Compound	System	measured	Theory	Theoretical smallest direct gap [eV]	Energy relative to the unstrained cell [meV/atom]	Mean in-plane stress, positive in tension [GPa]
zinc-blende InN	under biaxial strain of -4.5% in the (110) plane	unstrained InN (zincblende, F-43m): band gap = 0.61 eV (direct)	HSE12s	0.677	56.74	-12.70